DFT results

We ran DFT (LDA) on a sheet of ScGe2SbS5 [P3m1, trigonal] (1 monolayer) (remark: doubtful) and found that its electron affinity χ is 5.7 eV. We ran SCAN on the (001) surface of alpha-cristobalite GeO2 [P41212] (14.4 Å film) and found that its electron affinity χ is 5.7 eV.